[GGA-PBEsol] FeInRh2 (P4/mmm): mean atomic volume = 15 Å^3/atom